Computed values

According to r²SCAN, Sc2PdCu2 (I4/mmm, tetragonal) has an atomic volume of 16.1 A^3/atom.
At the DD-r2SCANH with spin-orbit coupling level, Nb2SbS10 (P21212, orthorhombic) shows an excess of the smallest direct bandgap over the fundamental bandgap at the DD-r2SCANH level of 0.05 eV.
According to r²SCAN, NiRh3 (P63/mmc, hexagonal) has a shear modulus G of 102 GPa and a Young's modulus of 269 GPa.
According to r²SCAN, the (11-23) surface plane of chromium dinitride (P63/mmc, hexagonal) (NM calculation) has a surface energy γ of 2.92 J/m^2.
At the r2SCAN+rVV10 level, Cd3Te2S (Imm2, orthorhombic) shows an atomic volume of 31.1 A^3/atom.
According to r²SCAN, MnCN2 (R-3m) has a shear modulus G of 32 GPa and a Young's modulus of 88 GPa.
According to r²SCAN, the (112) surface plane of Hf2Ni (I4/mcm, tetragonal) (NM calculation) has an electron work function of 3.78 eV.
At the a photodiode's simulation (drift-diffusion, with HSE06's gap and AMSET on r2SCAN's bands) level, ilmenite-type zinc metagermanate shows a η × f_3dB of 0.00 GHz.
According to r2SCAN+U, with HSE06's ε∞, Mg3NiO4 (Pm-3m) has a frequency of the highest optical mode at the Γ point (LO–TO splitting included) of 681 cm⁻¹.
According to r²SCAN, the (010) surface plane of strontium tellurate (Pbcn, orthorhombic) has a VBM depth below vacuum of 5.68 eV.
According to r²SCAN, Zr3SnN (Pm-3m, cubic) (remark: the magnetic order is undecided) has a magnetization M of 0.38 μB per atom.
According to phonons alone in PBEsol, with the spins held in order, at 300 K, HfFe6Ga6 (Immm) has an electronic mean free path ℓ (300 K, phonon scattering only) of 4.8 nm and a ρph(300 K) of 43.70 μΩ-cm.
At the r2SCAN+rVV10 level, ordered Cd0.5Zn0.5Se (P-4m2, tetragonal) shows a magnetization M of 0.00 μB per atom.
At the r2SCAN, from the optical spectrum level, YHfN (P-6m2, hexagonal) shows a Drude plasma frequency of 2.57 eV.
At the r2SCAN+U level, CaMnSnO4 (Imma, orthorhombic) shows a highest magnetic moment on any atom of 4.09 μ_B, a magnetic polarization J of 0.00 T and a lowest energy among non-FM spin configurations, referenced to FM of -8 meV per magnetic atom.
At the AMSET without the carriers' screening of phonons (r2SCAN's bands fitted to HSE06's, with spin-orbit coupling) level, ordered SrSe0.5S0.5 (R-3m, rhombohedral) shows a fraction of hole scattering due to polar phonons in the pure crystal at 900 K of 98 %, a p-type power factor anisotropy at 900 K (AMSET, best-axis peak over worst-axis value at the same doping) of 1.9, a maximum p-type power factor along the best axis at 900 K from AMSET of 4.3 μW/(cm K²), a hole conductivity σp from AMSET (10¹⁹ holes/cm³, 900 K) of 4 S/cm and an AMSET-calculated mobility at 900 K for a hole concentration of 10¹⁹ cm⁻³ of 2 cm²/(V s).
According to r²SCAN, Ti2Si (I4/mmm) has a transport spin polarisation Pt (negative for minority spin) of 0.00 %, a min. plasma freq. over all directions of 3.15 eV, a largest principal value of the plasma frequency tensor of 3.38 eV, a ρ × λ of 18.9 10⁻¹⁶ Ω m², a resistivity × electron MFP, best axis of 18.3 10⁻¹⁶ Ω m² and a worst-axis ρλ product of 19.3 10⁻¹⁶ Ω m².
At the r²SCAN level, the (210) surface plane of LiSrSb (Pnma, orthorhombic) shows a surface energy γ of 0.63 J/m^2.
According to HSE, SrCd2P2 (P-3m1) has a formation energy per atom of -0.70 eV/atom.
According to r2SCAN+rVV10, Ag2CdGeSe4 (Pc, monoclinic) has a total (electronic + ionic) dielectric constant of 10.7.
At the r²SCAN level, Li3AlH6 (R-3) shows a κL along a at 300 K (BTE, r2SCAN) of 6.89 W/mK, a lattice contribution to the thermal conductivity along b at 300 K (Boltzmann transport, r2SCAN meta-GGA) of 6.89 W/mK, a lattice thermal conductivity κL in the c direction at 300 K from the phonon BTE with the r2SCAN functional of 6.92 W/mK, a phonon mean-free-path at a normalised accumulated thermal conductivity of 0.5 at 300 K (Peierls–Boltzmann equation, r²SCAN) of 28.7 nm, an average lattice thermal conductivity κL at 300 K without isotope scattering (Boltzmann transport equation, r2SCAN) of 6.94 W/mK and a Γ_4ph/Γ_total of heat-carrying phonons at 300 K (r2SCAN, BTE) of 8.0 %.
At the r²SCAN level, Gd2SiO5 (P21/c) shows a calculated density of 6.77 g cm⁻³, an E_compound − E_competing phases of -39 meV atom⁻¹ and an E_coh per atom of 6.93 eV/atom. When Gd2SiO5 (P21/c) is measured, the density is 6.71 g/cm³.
At the r²SCAN level, dysprosium dialuminide (Fd-3m, cubic) shows an electrical resistivity due to phonon scattering at 300 K in the direction of highest conductivity, calculated with r²SCAN of 38.56 μΩ-cm.
According to r²SCAN, AcCu2Al5 (Immm, orthorhombic) has a calculated density of 5.58 g cm⁻³, an E_compound − E_competing phases of -27 meV atom⁻¹, an E_coh per atom of 4.04 eV/atom and a density of states at the Fermi level of 0.30 per eV per atom.